Calculated properties

With a collision-limit estimate on PBE0-D3(BJ), we obtain for the gas-phase reaction CuCl(C2H4) → CuCl + C2H4 (remark: not checked against measurements) a log10 of an upper bound on the high-pressure rate constant in s⁻¹ (200 °C) of -0.8, a log10 of an upper bound on the high-pressure rate constant in s⁻¹ (300 °C) of 2.3 and a log10 of an upper bound on the high-pressure rate constant in s⁻¹ (400 °C) of 4.5.
With a collision-limit estimate on ωB97M-V//PBE0-D3(BJ), we obtain for the gas-phase reaction YCp3(thf) → YCp3 + THF (thf: tetrahydrofuran) (remark: not checked against measurements) a log10 of an upper bound on the high-pressure rate constant in s⁻¹ (200 °C) of 11.0, a log10 of an upper bound on the high-pressure rate constant in s⁻¹ (300 °C) of 12.2 and a log10 of an upper bound on the high-pressure rate constant in s⁻¹ (400 °C) of 13.1.
Calculations on the gas-phase reaction SeHPh → SeH + Ph with a collision-limit estimate on CCSD(T)//PBE0-D3(BJ) (remark: not checked against measurements) yield a log10 of an upper bound on the high-pressure rate constant in s⁻¹ (200 °C) of -17.0, a log10 of an upper bound on the high-pressure rate constant in s⁻¹ (300 °C) of -11.0 and a log10 of an upper bound on the high-pressure rate constant in s⁻¹ (400 °C) of -6.8.
With a collision-limit estimate on ωB97M-V//PBE0-D3(BJ), we obtain for the gas-phase reaction SnCl4(NMe3) → SnCl4 + NMe3 (remark: not checked against measurements) a log10 of an upper bound on the high-pressure rate constant in s⁻¹ (200 °C) of 10.3, a log10 of an upper bound on the high-pressure rate constant in s⁻¹ (300 °C) of 11.7 and a log10 of an upper bound on the high-pressure rate constant in s⁻¹ (400 °C) of 12.7.
With a collision-limit estimate on CCSD(T)//PBE0-D3(BJ), we obtain for the gas-phase reaction BCl(OiPr)2 → B(OiPr)2 + Cl (remark: not checked against measurements) a log10 of an upper bound on the high-pressure rate constant in s⁻¹ (200 °C) of -38.9, a log10 of an upper bound on the high-pressure rate constant in s⁻¹ (300 °C) of -29.1 and a log10 of an upper bound on the high-pressure rate constant in s⁻¹ (400 °C) of -22.2.
Calculations on the gas-phase reaction TeH(OH) → TeH + OH with a collision-limit estimate on ωB97M(2)//PBE0-D3(BJ) (remark: not checked against measurements; spin-orbit coupling is treated only roughly) yield a log10 of an upper bound on the high-pressure rate constant in s⁻¹ (200 °C) of -11.5, a log10 of an upper bound on the high-pressure rate constant in s⁻¹ (300 °C) of -6.6 and a log10 of an upper bound on the high-pressure rate constant in s⁻¹ (400 °C) of -3.2.
With a collision-limit estimate on r2SCAN-D4//PBE0-D3(BJ), we obtain for the gas-phase reaction Ta(NtBu)Br3 → Ta(NtBu)Br2 + Br (remark: not checked against measurements) a log10 of an upper bound on the high-pressure rate constant in s⁻¹ (200 °C) of -27.9, a log10 of an upper bound on the high-pressure rate constant in s⁻¹ (300 °C) of -19.9 and a log10 of an upper bound on the high-pressure rate constant in s⁻¹ (400 °C) of -14.4.
With a collision-limit estimate on ωB97M-V//PBE0-D3(BJ), we obtain for the gas-phase reaction SeMe(iBu) → SeMe + iBu (remark: not checked against measurements) a log10 of an upper bound on the high-pressure rate constant in s⁻¹ (200 °C) of -9.1, a log10 of an upper bound on the high-pressure rate constant in s⁻¹ (300 °C) of -4.1 and a log10 of an upper bound on the high-pressure rate constant in s⁻¹ (400 °C) of -0.7.
With a collision-limit estimate on r2SCAN-D4//PBE0-D3(BJ), we obtain for the gas-phase reaction AsPh3 → AsPh2 + Ph (remark: not checked against measurements) a log10 of an upper bound on the high-pressure rate constant in s⁻¹ (200 °C) of -10.2, a log10 of an upper bound on the high-pressure rate constant in s⁻¹ (300 °C) of -4.8 and a log10 of an upper bound on the high-pressure rate constant in s⁻¹ (400 °C) of -1.0.
Calculations on the gas-phase reaction Mg(NMe2)2 → Mg(NMe2) + NMe2 with a collision-limit estimate on r2SCAN-D4//PBE0-D3(BJ) (remark: not checked against measurements) yield a log10 of an upper bound on the high-pressure rate constant in s⁻¹ (200 °C) of -8.0, a log10 of an upper bound on the high-pressure rate constant in s⁻¹ (300 °C) of -3.2 and a log10 of an upper bound on the high-pressure rate constant in s⁻¹ (400 °C) of 0.2.
Calculations on the gas-phase reaction Ge(vinyl)Cl3 → GeCl3 + vinyl with a collision-limit estimate on CCSD(T)//PBE0-D3(BJ) (remark: not checked against measurements) yield a log10 of an upper bound on the high-pressure rate constant in s⁻¹ (200 °C) of -20.8, a log10 of an upper bound on the high-pressure rate constant in s⁻¹ (300 °C) of -13.8 and a log10 of an upper bound on the high-pressure rate constant in s⁻¹ (400 °C) of -8.9.
With a collision-limit estimate on ωB97M(2)//PBE0-D3(BJ), we obtain for the gas-phase reaction Ta(nPr)F4 → TaF4 + nPr (remark: not checked against measurements) a log10 of an upper bound on the high-pressure rate constant in s⁻¹ (200 °C) of -11.8, a log10 of an upper bound on the high-pressure rate constant in s⁻¹ (300 °C) of -6.3 and a log10 of an upper bound on the high-pressure rate constant in s⁻¹ (400 °C) of -2.5.
With a collision-limit estimate on PBE0-D3(BJ), we obtain for the gas-phase reaction GeH2I2 → GeHI2 + H (remark: not checked against measurements) a log10 of an upper bound on the high-pressure rate constant in s⁻¹ (200 °C) of -16.4, a log10 of an upper bound on the high-pressure rate constant in s⁻¹ (300 °C) of -10.5 and a log10 of an upper bound on the high-pressure rate constant in s⁻¹ (400 °C) of -6.4.
With a collision-limit estimate on r2SCAN-D4//PBE0-D3(BJ), we obtain for the gas-phase reaction Ge(OMe)4 → Ge(OMe)3 + OMe (remark: not checked against measurements) a log10 of an upper bound on the high-pressure rate constant in s⁻¹ (200 °C) of -18.2, a log10 of an upper bound on the high-pressure rate constant in s⁻¹ (300 °C) of -11.6 and a log10 of an upper bound on the high-pressure rate constant in s⁻¹ (400 °C) of -7.0.
With a collision-limit estimate on r2SCAN-D4//PBE0-D3(BJ), we obtain for the gas-phase reaction FeCp(SiH3)(CO)2 → FeCp(CO)2 + SiH3 (remark: not checked against measurements) a log10 of an upper bound on the high-pressure rate constant in s⁻¹ (200 °C) of -7.8, a log10 of an upper bound on the high-pressure rate constant in s⁻¹ (300 °C) of -3.1 and a log10 of an upper bound on the high-pressure rate constant in s⁻¹ (400 °C) of 0.2.
With a collision-limit estimate on ωB97M(2)//PBE0-D3(BJ), we obtain for the gas-phase reaction S(NMe2) → S + NMe2 (remark: not checked against measurements) a log10 of an upper bound on the high-pressure rate constant in s⁻¹ (200 °C) of -18.0, a log10 of an upper bound on the high-pressure rate constant in s⁻¹ (300 °C) of -11.9 and a log10 of an upper bound on the high-pressure rate constant in s⁻¹ (400 °C) of -7.6.
With a collision-limit estimate on PBE0-D3(BJ), we obtain for the gas-phase reaction SEt2 → SEt + Et (remark: not checked against measurements) a log10 of an upper bound on the high-pressure rate constant in s⁻¹ (200 °C) of -12.1, a log10 of an upper bound on the high-pressure rate constant in s⁻¹ (300 °C) of -6.5 and a log10 of an upper bound on the high-pressure rate constant in s⁻¹ (400 °C) of -2.5.
Calculations on the gas-phase reaction GeH3(OH) → GeH3 + OH with a collision-limit estimate on r2SCAN-D4//PBE0-D3(BJ) (remark: not checked against measurements) yield a log10 of an upper bound on the high-pressure rate constant in s⁻¹ (200 °C) of -26.6, a log10 of an upper bound on the high-pressure rate constant in s⁻¹ (300 °C) of -19.0 and a log10 of an upper bound on the high-pressure rate constant in s⁻¹ (400 °C) of -13.6.
Calculations on the gas-phase reaction AuMe3(NCMe) → AuMe3 + MeCN (NCMe: acetonitrile) with a collision-limit estimate on PBE0-D3(BJ) (remark: not checked against measurements) yield a log10 of an upper bound on the high-pressure rate constant in s⁻¹ (200 °C) of 7.8, a log10 of an upper bound on the high-pressure rate constant in s⁻¹ (300 °C) of 9.4 and a log10 of an upper bound on the high-pressure rate constant in s⁻¹ (400 °C) of 10.5.
Calculations on the gas-phase reaction Hf(iBu)(OMe)3 → Hf(OMe)3 + iBu with a collision-limit estimate on CCSD(T)//PBE0-D3(BJ) (remark: not checked against measurements) yield a log10 of an upper bound on the high-pressure rate constant in s⁻¹ (200 °C) of -11.9, a log10 of an upper bound on the high-pressure rate constant in s⁻¹ (300 °C) of -6.0 and a log10 of an upper bound on the high-pressure rate constant in s⁻¹ (400 °C) of -1.8.
With a collision-limit estimate on CCSD(T)//PBE0-D3(BJ), we obtain for the gas-phase reaction SeMe(NiPr2) → SeMe + NiPr2 (remark: not checked against measurements) a log10 of an upper bound on the high-pressure rate constant in s⁻¹ (200 °C) of -2.4, a log10 of an upper bound on the high-pressure rate constant in s⁻¹ (300 °C) of 1.4 and a log10 of an upper bound on the high-pressure rate constant in s⁻¹ (400 °C) of 4.0.
Calculations on the gas-phase reaction ZnH(NEtMe) → ZnH + NEtMe with a collision-limit estimate on ωB97M(2)//PBE0-D3(BJ) (remark: not checked against measurements) yield a log10 of an upper bound on the high-pressure rate constant in s⁻¹ (200 °C) of -15.5, a log10 of an upper bound on the high-pressure rate constant in s⁻¹ (300 °C) of -9.7 and a log10 of an upper bound on the high-pressure rate constant in s⁻¹ (400 °C) of -5.6.
With a collision-limit estimate on r2SCAN-D4//PBE0-D3(BJ), we obtain for the gas-phase reaction PH3 → PH2 + H (remark: not checked against measurements) a log10 of an upper bound on the high-pressure rate constant in s⁻¹ (200 °C) of -19.9, a log10 of an upper bound on the high-pressure rate constant in s⁻¹ (300 °C) of -13.5 and a log10 of an upper bound on the high-pressure rate constant in s⁻¹ (400 °C) of -9.0.
Calculations on the gas-phase reaction GeF(OH)3 → GeF(OH)2 + OH with a collision-limit estimate on PBE0-D3(BJ) (remark: not checked against measurements) yield a log10 of an upper bound on the high-pressure rate constant in s⁻¹ (200 °C) of -28.4, a log10 of an upper bound on the high-pressure rate constant in s⁻¹ (300 °C) of -20.3 and a log10 of an upper bound on the high-pressure rate constant in s⁻¹ (400 °C) of -14.7.